Calculated properties

When H at an interstitial site (H_{i}) in anatase TiO2 (I41/amd, No. 141) is calculated with DD-RSH-CAM (remark: this method missed its lab check), the (0/+) CTL above the VBM is 4.35 eV and the (0/+) CTL below the CBM is 0.31 eV. We ran r²SCAN on nitrogen incorporated in place of oxygen in an amorphous InGaZnO4 network quenched at 3 kelvin per picosecond (O site, original bond lengths Ga–O 1.85 Å, Zn–O 1.97 and 2.14 Å, In–O 2.21 Å) (remark: a learned potential made the glass; not checked against measurements, and a related check on crystals missed; one site in one model; includes a lasting rearrangement of the glass) and found that its (−/+) CTL above the VBM is 0.54 eV.